r2SCAN molecular dynamics gives one impact of a neutral 15 eV He atom on bare W(100) slab (normal incidence, impact parameters 0.90 Å to top-layer W and 1.31 Å to W at depth 1.5 Å, slab at 0 K, depth measured from the topmost host atom, positive inward) (remark: one trajectory, not a mean) a ΔPE at 13.7 fs of 4.83 eV, a ΔPE at 16.7 fs of 5.52 eV, a ΔPE at 22.5 fs of 2.63 eV, a ΔPE at 28.3 fs of 2.05 eV, a ΔPE at 36 fs of 0.32 eV and a ΔPE at 41 fs of 0.23 eV.
RPBE ΔSCF on r2SCAN+rVV10 geometries gives an Al atom (in CH3Al; bonded to C, and to 3 Ru of the surface) of reacted AlMe2Cl (split into CH3Al (on Ru), CH3 (on Ru) and Cl (on Ru)) on clean (0001) surface of ruthenium (surface coverage 0.99 nm⁻²) (remark: not checked against measurements; other products may be lower) a ΔBE(Al 2p3/2) vs. Al bonded to 2 C and Cl in AlMe2Cl(g) (adsorbate-free surface work function added) of -3.23 eV.
PBE0-D3(BJ)//ωB97X-D3(BJ) predicts that the gas-phase ion-pair formation e⁻ + Ta(O)Me2 → Ta(O)Me⁺ + CH3⁻ + e⁻ (remark: not checked against measurements) has a thermochemical threshold at 0 K of 10.70 eV.
LAK on r2SCAN geometries predicts that an O atom (of a hydroxyl; neighbours In at 2.17 Å (which has 6 O), In at 2.37 Å (6 O), In at 2.45 Å (5 O); H at 0.976 Å; 0.98 Å from the defect) at an O vacancy holding two H (charge +2; as one H on metal and a hydroxyl; the missing O was bonded to 4 In; nearest metals In at 2.0 Å, In at 2.3 Å, In at 2.4 Å, In at 3.0 Å and In at 3.7 Å) in amorphous form of In₂O₃ (remark: such values missed their lab check; a learned potential made the glass) has an oxygen-17 quadrupolar coupling C_Q of -5.74 MHz and a quadrupolar asymmetry of 0.27.
r2SCAN gives a Zn atom (bonded to 5 O; to 4 O without the defect; 2.94 Å from the defect) at an O vacancy (charge 0; the missing O was bonded to 2 In and 1 Ga; nearest metals Ga at 1.6 Å, In at 1.9 Å, In at 2.6 Å, Zn at 2.7 Å and Zn at 2.9 Å) in amorphous InGaZnO_x (In/Ga/Zn molar ratio 2/1/1) (remark: such values missed their lab check; a learned potential made the glass) an electric quadrupole interaction constant C_Q(⁶⁷Zn) of 13.8 MHz and a quadrupolar asymmetry of 0.44.
PBE0-D3(BJ)/SMD//B3LYP-D4 gives the aqueous cleavage of the Ga-N bond of Ga(OH)2(H2O)-NHGa(OH)2(H2O) (a cluster model of GaN) by H3PO4 (3 further explicit waters, etchant at 1 mol/L, a path on which the metal first binds the new group) (remark: this method missed its lab check; no saddle was found, so a constrained structure stands in for it; includes the metal's uptake of water; the metal may hold too few waters; forms with a further bridge, which can be much lower, were left out) a Gibbs energy of activation Δ‡G for TS1 measured from the isolated reactants (formation of the Ga-O bond, 25 °C) of -19.2 kJ/mol.
LAK ΔSCF on r2SCAN geometries gives an O atom (neighbours Ga at 1.83 Å (which has 4 O), Zn at 1.86 Å (4 O), In at 2.08 Å (5 O); 3.05 Å from the defect) at an O vacancy holding one H (charge +1; as H on metal; the missing O was bonded to 2 In, 1 Ga and 1 Zn; nearest metals In at 2.0 Å, In at 2.2 Å, Ga at 2.3 Å, Zn at 2.9 Å and Ga at 3.3 Å) in amorphous InGaZnO_x (In/Ga/Zn molar ratio 3/1/2) (remark: not checked against measurements; a learned potential made the glass; without the cell's charged background, about 0.2 eV higher per unit of positive charge) an O 1s binding energy relative to the average for oxygen in the defect-free film of 0.20 eV.
scalar-relativistic CCSD(T) gives the Br + Hg system (two neutral atoms in free space) (state: lowest found, energy reference: free atoms) (remark: not checked against measurements) an energy relative to the separated atoms at R = 0.5 Å of 3323.8 eV, an energy relative to the separated atoms at R = 0.6 Å of 1772.9 eV, an energy relative to the separated atoms at R = 0.7 Å of 1027.3 eV, an energy relative to the separated atoms at R = 0.8 Å of 624.0 eV, an energy relative to the separated atoms at R = 0.9 Å of 384.4 eV and an energy relative to the separated atoms at R = 1 Å of 239.1 eV.
r2SCAN+rVV10 gives one NO molecule in hydrogenated amorphous silicon carbonitride (SiCN:H) with 21% H (modelled as Si46N32C26H28) (at one cell's bottleneck, in a ring of 9 Si, 4 C and 5 N atoms, centred 1.43 Å from the nearest atom of the undisturbed glass, closest contact N to H 1.84 Å) (remark: the glass is a bond-switching model; the search can miss sites where the gas takes an electron or reacts; for the intact gas, which may also react with the glass) a length of the diffusive jump over the energy barrier of 5.4 Å, a net displacement of the most displaced host atom in the barrier-crossing event of 0.2 Å, a single-jump E_a from the less stable side (coarser settings) of 1.53 eV and a saddle-point energy of that single hop relative to its lower-energy endpoint (lower-precision settings) of 1.88 eV.
harmonic transition-state theory on r2SCAN+rVV10//rev-vdW-DF2 gives the reaction Si3H8* + Cl* → SiH3SiH2SiH2* + HCl* on Si-terminated C54-TiSi2(111) precovered with 10.3 Cl per nm² (1.36 nm² cell) (remark: the same calculation in rev-vdW-DF2 missed its lab check on clean surfaces' barriers; the surface itself rearranges; the layer rearranges into a lower form than its reference; an adsorbed state may be short-lived; the layer has a lower arrangement that the search missed; the barrier may be too high, as the path starts above the reactants' lowest state; may include a further rebuilding of the surface) a log10 of the reverse rate constant in s⁻¹ at 300 °C, per site at unit coverages of -9.9.
rev-vdW-DF2 on r2SCAN+rVV10 geometries predicts that the reaction Si-O + HBr → Si-Br + H-O of one molecule with one Si-O bond in phosphosilicate glass with one P to eight Si (modelled as Si32P4O74) (at one 1.63 Å bond picked for a low transition state, with the attacked Si bonded to 4 O, and the leaving O to 2 Si at an angle of 126° to the bond) (remark: the same calculation in r2SCAN+rVV10 missed its lab check on reaction energies; the glass is a bond-switching model; the attacked bond doesn't fully break) has a ΔE_r with respect to the isolated gas molecule and the empty glass host (exothermic if < 0) of 0.37 eV.
r2SCAN+rVV10//rev-vdW-DF2 gives Ti(CH2)(CH3)Cp2 adsorbed on Al-terminated Al3Ti(110) (remark: the same calculation in rev-vdW-DF2 missed its lab check) an E_form (ref. Ti(s), CH₄(g), H₂(g)) of 12.00 eV.
HSE06 predicts that an O atom (bonded to 2 Si at 1.59 to 1.65 Å with an angle of 164°; 1.6 Å from the defect's centre; 0.4 Å into the amorphous SiO2 from the interface) at a Si dangling bond (backed by two Si and one O) (charge +1; 1.0 Å into the Si0.75Ge0.25 from the interface) in a stack of SiO₂/Si₀.₇₅Ge₀.₂₅(001) strained to Si (remark: one small model of the interface; the alloy is an ordered stand-in) has a q_IAO(O) in the ground state of -0.86 e.
r2SCAN-D4//ωB97X-D3(BJ) gives the gas-phase dissociation InCl(AsH3) → In(AsH3) + Cl (remark: not checked against measurements) a D_0 of 4.47 eV.
r2SCAN+rVV10 predicts that wurtzite GaN with 29.2% Sc on the cation sublattice (unstressed single-domain crystal, disorder represented by a single Ga₃₄Sc₁₄N₄₈ quasirandom cell) (remark: not checked against measurements) has a stiffness tensor element c11 of 294 GPa, a stiffness tensor element c12 of 142 GPa, a stiffness tensor element c13 of 123 GPa, a stiffness tensor element c33 of 257 GPa and a stiffness tensor element c44 of 79 GPa.
r2SCAN-D4//ωB97X-D3(BJ) predicts that the gas-phase dissociation C5F12 → n-C4F9 + CF3 (parent molecule: perfluoropentane) (remark: not checked against measurements) has a D_0 of 3.52 eV.
ωB97M-V//r2SCAN+rVV10 with a CCSD(T) cluster correction predicts that the etch step (*O)SiF3 + HF(g) → *OH + SiF4(g) (HF breaking the last Si-O back bond, with a neighbouring group of the surface as the proton's relay; once the site has reacted with 2 HF) on hydroxylated α-cristobalite SiO₂(101) surface with a single-silanol density of 4.9 OH/nm² (1.63 nm² surface cell) (remark: not checked against measurements) has a reactant adsorption energy before reaction (negative means binding) of -0.62 eV, an E_rxn, isolated reactants to isolated products of -0.10 eV, a ΔE_rxn (separated reactants → adsorbed products, before desorption) of -0.42 eV and a product desorption energy of 0.32 eV.
HSE06 predicts that the Ag(Si)-Hᵢ complex in c-Si (q = +1, S = 1/2, approximately C1 symmetry) has a spin population summed over all Ag atoms of 0.13 electrons, a spin population summed over all H atoms of 0.03 electrons and a spin population summed over all Si atoms of 0.84 electrons.
transition-state theory on HSE06-D3(BJ)//r2SCAN+rVV10 predicts that the reaction O-H* + Hf(MeCp)2Me2 → O-Hf(MeCp)2Me* + CH4 (Hf(MeCp)2Me2 = dimethylbis(methylcyclopentadienyl)hafnium) at a full inhibitor layer of bis(dimethylamino)dimethylsilane (bound by SiMe2(NMe2)2 + H* → SiC4H12N* + C2H7N; 1.7 per nm²), less one molecule per cell, on amorphous HfO₂ film surface with an areal OH density of 6.7/nm² (1.19 nm² surface unit cell, gas-phase pressure of 10 Pa) (remark: not checked against measurements; one patch of a glass that a learned potential made; with estimated vibrations) has a log10 of the site-normalized net reaction rate in s⁻¹ at 150 °C, with competing channels neglected of -1.5, a log10 of the site-normalized net reaction rate in s⁻¹ at 250 °C, with competing channels neglected of 0.8 and a log10 of the site-normalized net reaction rate in s⁻¹ at 350 °C, with competing channels neglected of 0.5.
RPBE on rescaled rev-vdW-DF2 geometries gives atomic N on the Rh(100) surface (1.7 N atoms/nm², most stable site) (remark: the same calculation in rev-vdW-DF2 missed its lab check on pure metals) a nitrogen adsorption energy ΔE_ads referenced to NH₃(g) − 3/2 H₂(g) (negative values are exothermic) of 0.71 eV.
HSE06 gives missing O atom with S added, near the boundary of amorphous HfO₂ on amorphous In₂O₃ (1.0 Å into the a-HfO₂ from interface 1) (remark: one site in one model; a lower structure may be missing; not checked against measurements) a passivation reaction energy (negative if exothermic) exchanging atoms with orthorhombic S8 (Fermi level at mid-gap of amorphous In2O3) of -0.12 eV and a passivation energy by reaction with H₂S and release of H₂, negative if exothermic, Fermi level at midgap of amorphous In₂O₃ of 0.31 eV.
r2SCAN+rVV10 gives polar orthorhombic (Pca21) ZrO2 with Gd on 3.12% of the cation sites and F on 1.56% of the anion sites (stress-free, one quasi-random Zr31GdO63F cell) (remark: not checked against measurements) a unit-cell parameter a of 5.281 Å, a unit-cell parameter b of 5.073 Å and a lattice constant c of 5.098 Å.
HSE06 ΔSCF on r2SCAN geometries predicts that interstitial H in β-Si3N4 in P63/m (charge +1, atom: N with 1 H at 1.08 Å and 3 Si at 1.83 Å, 1.1 Å from the defect) (remark: such values missed their lab check) has a N 1s core-level shift relative to the same site in the perfect crystal of 2.27 eV and a N 1s core-level shift with respect to the site-averaged pristine bulk value of 1.97 eV.
rev-vdW-DF2 on r2SCAN+rVV10 geometries predicts that single Bi atom on freestanding 1H-MoSe₂ monolayer with one Se vacancy in the top Se layer (remark: the same calculation in r2SCAN+rVV10 missed its lab check) has an E_b at the lowest-energy site, relative to the free atom (positive = bound) of 3.29 eV and a lowest-energy-site energy with respect to an adatom on the pristine monolayer of -2.89 eV.